Simulation summary

compound & system & functional & remark & ΔEB(Al 2p3/2) relative to the substrate line [eV] \\
\hline
AlN(10-10), with one F on each top Al and one H on each top N & surface Al atom (bonded to F and 3 N; 1.6 Å below the surface's top heavy atom; one of 6 alike) & HSE06 ΔSCF on r2SCAN+rVV10 geometries & its lab check passed, but had no case like this & 0.30 \\